First-principles data

YCoFeGe2 [I-4m2] by AM05 => mean atomic volume 15.4 Å^3/atom
Cs2RbRhO6 [Fm-3m], (001) plane strained biaxially by +1% by SevenNet-0 (machine-learned potential) => mean atomic volume 21.7 Å^3/atom